PtAgCuAl (Pmmm, No. 47), +1% biaxial strain in the (001) plane / PET-MAD-S 1.6 (machine-learned potential) / strain energy per atom: 1.955 meV per atom / direction-averaged in-plane stress σip (positive for tension): 2.121 GPa
Al6AsP2Sb3 (Cm), -1.6% uniaxial strain along [001] / optB88-vdW (remark: doubtful: it includes the strain energy of another functional's geometry) / strain energy per atom: 2.012 meV per atom
Pb2SSe (P4/nmm, No. 129), +1.5% biaxial strain in the (001) plane, other dimensions held / PBEsol / strain energy per atom: 5.519 meV per atom / direction-averaged in-plane stress σip (positive for tension): 2.139 GPa
MgGeSn2N4 (C2), +4.5% shear strain between [001] and [010] / MACE-MPA-0 (machine-learned potential) / strain energy per atom: 2.714 meV per atom / shear stress τ: 1.285 GPa
CuAu-ordered GaAlAs2, +1.5% uniaxial strain along [100] / GFN1-xTB (tight binding) / strain energy per atom: 1.198 meV per atom / longitudinal stress in uniaxial tension (+) or compression (−): 1.097 GPa
trigonal Te (P3121), -0.75% uniaxial strain along [11-20] / PBEsol / strain energy per atom: 0.201 meV per atom / longitudinal stress in uniaxial tension (+) or compression (−): -0.244 GPa
Mo2GaC MAX phase (P63/mmc), -1.2% biaxial strain in the (0001) plane / PBEsol (remark: doubtful) / strain energy per atom: 2.495 meV per atom
Na3LiS4 (P-6m2, No. 187), -2% uniaxial strain along [0001] / PBE / strain energy per atom: 1.491 meV per atom / longitudinal stress in uniaxial tension (+) or compression (−): -0.982 GPa